First-principles data

| Crystal | Symmetry | Case | Functional | Remark | Result |
|---|---|---|---|---|---|
| p(2×2)-O/Pt(111) (0.25 ML, fcc hollow) | - | O atom (in C9H9O3Ru; bonded to C; O-C 1.17 Å; one of 2 alike) of the adsorbed product of the step Ru(dmbd)(CO)3 → C9H9O3Ru* + H* (Ru(dmbd)(CO)3 dissociates at a C-H bond of one of the diene's methyls; dmbd = 2,3-dimethylbutadiene), surface coverage 0.94 nm⁻² | PBEsol ΔSCF on r2SCAN+rVV10 geometries | its lab check passed, but had no case like this; the program warned about the relaxation's electronic state; the product may have lower forms | O 1s core-level binding energy (CLBE, Fermi-level reference, aligned to one measured peak) 531.08 eV |
| BeO (wurtzite), Mg content 16.7% of cation sites | - | cell relaxed to zero stress, single Be40Mg8O48 SQS, lowest-energy polarization inversion path found with no imposed uniformity, 48 f.u. | r2SCAN | not checked against measurements | switching barrier E_b 38.9 meV per formula unit |
| gaseous NbCl4(NHMe) | - | name: tetrachloro(methylamido)niobium | binary-encounter-Bethe (BEB) theory on G0W0 levels//ωB97X-D3(BJ) | not checked against measurements | total electron ionization cross section at 100 eV 22.9 Å²; total electron ionization cross section at 200 eV 17.8 Å²; total electron ionization cross section at 500 eV 10.3 Å²; total electron ionization cross section at 1000 eV 6.20 Å² |
| Pbcn-phase Hf0.5Zr0.5O2 with Ca and Ta substituting 3.12% and 6.25% of the cations, respectively | - | σ = 0, single SQS configuration, Zr15Hf14Ta2CaO64 | r2SCAN | not checked against measurements | calculated bandgap energy (counting any defect levels) 4.71 eV |
| the gas-phase ion-pair formation e⁻ + P(NH2)(NHtBu)2 → P(NHtBu)2⁺ + NH2⁻ + e⁻ | - | - | r2SCAN-D4//ωB97X-D3(BJ) | not checked against measurements | thermochemical onset at 0 K 7.84 eV |
| lanthanum-doped ZrO2, antipolar orthorhombic phase (Pbca), 6.25% of cation sites doped, 1.56% of oxygen sites vacant as compensation | - | Zr30La2O63 SQS supercell, one configuration, matched to the polar phase's (111) plane at +2% biaxial strain, own lowest-energy orientation | LDA | not checked against measurements | total energy relative to the ferroelectric orthorhombic (Pca2_1) film -6.5 meV per formula unit |
| hexagonal Be | P63/mmc | stretched along [2-1-10], otherwise unconstrained | r2SCAN | - | d(Be–Be) (most elongated Be–Be bond, tensile strain ε = 12.5%) 2.546 angstrom; d(Be–Be) (most elongated Be–Be bond, tensile strain ε = 13.8%) 2.574 angstrom; d(Be–Be) (most elongated Be–Be bond, tensile strain ε = 14.4%) 2.588 angstrom |
| the reaction SiBrN(CH3)2* → N(CH3)2* + SiBr* on Mo/Si-terminated tetragonal MoSi2(110) | - | - | rev-vdW-DF2 | not checked against measurements | reaction energy with each species adsorbed separately 0.28 eV |
| bare GaP(110) | - | etch step SOCl2(g) → Cl (on 1 Ga) + SOCl (on 1 P) (SOCl2 breaking its S-Cl bond), 1.25 nm² cell | rev-vdW-DF2//r2SCAN+rVV10 | not checked against measurements | energy of adsorption before the reaction step (negative if bound) -0.71 eV; product energy with respect to the separated reactants -1.64 eV |
| surface reaction CH3CHC* → CH2CHC* + H* on aluminum-terminated D023-ZrAl3(110) | - | - | optB88-vdW//rev-vdW-DF2 | the same calculation in rev-vdW-DF2 missed its lab check | forward barrier E_a,fwd, referenced to the adsorbed reactant 1.24 eV |
| isolated slab with 6 metal-atom layers built from bulk ferroelectric Pca21 Hf0.5Zr0.5O2 in the (010) orientation | - | polar axis: c, cation order: alternating Hf/Zr planes, biaxial strain: +3%, adsorbates: none | HSE06 on r2SCAN+rVV10 geometries | not checked against measurements; it may have no barrier to the lower form; only metastable | surface energy (mean of both faces, relative to the equally strained crystal) 1.69 J/m^2; E − E_bulk(monoclinic P21/c, unstrained) 628.5 meV per cation; absolute electrostatic potential energy difference between the vacuum regions on either side of the slab 0.00 eV |
| BP/MoSSe heterobilayer (BP above, MoSSe ordered S–Mo–Se bottom to top) in the AbA Ca stacking | - | stacking notation starts at the bottom, capitals mark anions, common in-plane lattice imposed on the layers | HSE06-D3(BJ) on r2SCAN+rVV10 geometries | not checked against measurements | change in electrostatic potential from the bottom vacuum to the top vacuum 892.9 mV |
| the transition state of the gas-phase protolysis NbCl5 + CH3SH → Nb(CH3S)Cl4 + HCl | - | singlet path | ωB97X-D3(BJ) | - | interatomic distance R(Nb-Cl) of the cleaving bond 2.72 angstrom; MBO(Nb–Cl) for the breaking bond 0.51; interatomic distance R(H-S) of the cleaving bond 1.74 angstrom; MBO(H–S) for the breaking bond 0.33; d(Nb–S) of the forming bond 2.50 angstrom; Mayer bond order of the forming Nb-S bond 0.89 |
| GaAl3P4 | P-43m | Cr on Ga's site, an ordered alloy | r2SCAN with HSE06 band edges | less sure for a partly filled d or f shell; a charge may not be stable; this method missed its lab check | (−1/−2) level relative to the valence band maximum 2.23 eV; (−1/−2) level's depth below the conduction band minimum 0.08 eV |
| H3PO4-assisted hydrolysis of the Ge–Si bond in the SiGe cluster model GeH(OH)2-SiH3 in aqueous solution | - | 1 M etchant, +3 explicit H2O, direct reaction, no adduct formed | PBE0-D3(BJ)/SMD//B3LYP-D4 | this method missed its lab check; ωB97M-V's barriers for Ge and SiGe are far above those from measured etch rates | activation free energy at 25 °C (largest rise from the reactants or any earlier minimum) 151.6 kJ/mol; base-10 logarithm of the per-bond Eyring rate in s⁻¹ at 25 °C and an etchant concentration of 1 mol L⁻¹ -13.8 |
| zinc-blende SiGe | F-43m | interstitial Mn, an ordered alloy, charge +1, spin 2, about C3v symmetry, nucleus: Si with 4 Ge at 2.39 to 2.40 Å, 4.61 Å from the atom with the most spin, mean of 6 alike | PBEsol on HSE06 geometries | the isotropic part lacks core polarization | isotropic hyperfine interaction with the ²⁹Si nucleus -2.94 MHz; ²⁹Si anisotropic hyperfine parameter b (with A∥ = a + 2b) -0.28 MHz |